Simulation summary

| crystal | symmetry | case | functional | remark | result |
|---|---|---|---|---|---|
| RbK2P | Fm-3m | S substituting for P, 1 in 8 | r²SCAN+D3(BJ) | doubtful | substitutional energy -0.54 eV |
| Nb5Te4 | I4/m | Mn substituting for Nb (7-fold site), 1 in 15 | vdW-DF2 | doubtful: it includes the strain energy of another functional's geometry | substitutional energy -2.94 eV |
| MoZrCN | P3 | - | TM | - | mean density of states in a window of roughly ±0.4 eV centred on E_F 0.464 states/eV per atom |
| GaZnAg | P3m1 | Ge substituting for Ga, substitution level 1/9 | r2SCAN meta-GGA | - | lattice parameter a 2.962 Å; lattice parameter c 6.464 Å; average bond length at the dopant site (12 nearest neighbors) 2.879 Å; atomic volume change ΔΩ/Ω_0 0.576 % |
| CuVO3 | Cm | (010) surface, 9.4 Å film | r2SCAN meta-GGA | - | electron affinity (EA) 4.68 eV |
| Al2IrRu3Ti2 | P4/mmm | neutral Ti vacancy, 32 atoms per supercell | DFT-LDA | - | mean density of states in a window of roughly ±0.4 eV centred on E_F 0.564 states/eV per atom |
| BaNaBO3 | C2/m | N substituting for O (site 1 of 2), substitution level 1/24 | RS-DDH | - | net μ_spin per cell 1 μB; maximum local spin moment 0.568 μB |
| La2S2Po | P-3m1 | - | DFT (PBEsol) | - | formation energy -1.95 eV/atom |